According to r²SCAN, an O atom (neighbours Ga at 1.87 Å (which has 4 O), Zn at 2.01 Å (4 O), In at 2.20 Å (5 O); 3.89 Å from the defect) at an O vacancy holding one H (charge -1; as H on metal; the missing O was bonded to 3 In and 1 Ga; nearest metals Ga at 2.0 Å, In at 2.2 Å, In at 2.3 Å, In at 2.7 Å and In at 3.0 Å) in amorphous InGaZnO4 of low density (5.53 g/cm³) (remark: such values missed their lab check; a learned potential made the glass; metals trap two of the electrons, and in HSE06 such forms are almost never as stable as charge +1) has a quadrupole coupling C_Q of ¹⁷O of 3.92 MHz and a field-gradient asymmetry η of 0.15.

At the r2SCAN with semicore states level, an O atom (bonded to 3 In and 1 Zn at 2.03 to 2.27 Å) in amorphous In-Ga-Zn oxide (In:Ga:Zn = 2:1:1) (defect-free, quenched sample 6) (remark: such values missed their lab check; a learned potential made the glass) shows a quadrupole coupling C_Q of ¹⁷O of -3.38 MHz.

According to HSE06 on r2SCAN geometries, an O atom (bonded to 4 In; 3.29 Å from the defect) at an O vacancy holding two H (charge +2; as one H on metal and a hydroxyl; the missing O was bonded to 3 In; nearest metals In at 1.8 Å, In at 2.2 Å, In at 2.3 Å, In at 3.7 Å and In at 3.7 Å) in amorphous In-Ga oxide (In:Ga = 3:1) (remark: such values missed their lab check; a learned potential made the glass) has a quadrupole coupling C_Q of ¹⁷O of 2.24 MHz.

According to HSE06 on r2SCAN geometries, an O atom (bonded to 2 Ga; 2.80 Å from the defect) at an O vacancy holding two H (charge 0; as two H on metals; the missing O was bonded to 2 In, 1 Ga and 1 Zn; nearest metals Zn at 1.9 Å, Ga at 2.1 Å, In at 2.5 Å, In at 3.1 Å and In at 3.6 Å) in amorphous mixed oxide of indium, gallium and zinc in the atomic proportions 3:2:1 (remark: such values missed their lab check; a learned potential made the glass) has a quadrupole coupling C_Q of ¹⁷O of 4.83 MHz.